Computed values

1. amorphous Ru54Si36N10, melt-quenched: GGA-PBEsol (remark: a learned potential made the glass) shortest d(N–N) 2.51 Å, smallest distance between nitrogen and silicon atoms 1.72 Å, smallest distance between nitrogen and ruthenium atoms 1.88 Å, shortest d(Si–Si) 2.35 Å, smallest distance between silicon and ruthenium atoms 2.26 Å, shortest d(Ru–Ru) 2.49 Å